First-principles data

## F on O's site in amorphous In-Ga-Zn oxide (In:Ga:Zn = 1:2:1), at an O site originally bonded to Ga at 1.86 Å, In at 2.06 Å, In at 2.16 Å
HISS results
remark: a learned potential made the glass; not checked against measurements; one site in one model; may include the glass's own relaxation; the ion has left its site, so it's more like an interstitial near a neutral vacancy
E_CBM - E(+1/-1): 0.03 eV

## O-vacancy defect in a-In-Ga-Zn-O of metal composition In:Ga:Zn = 10:1:1 (atomic), 177-atom supercell, sample 5
HISS results
remark: a learned potential made the glass; not checked against measurements
defect level +2/0 below EC (positive = below the CBM), with each charge state at its minimum-energy site: -0.20 eV